{"compound": "GaCo₂Sc₃", "space_group": "#123", "method": "HSE03", "remark": "doubtful", "softest optical mode frequency at q = 0 (negative if unstable) [cm⁻¹]": 116.7}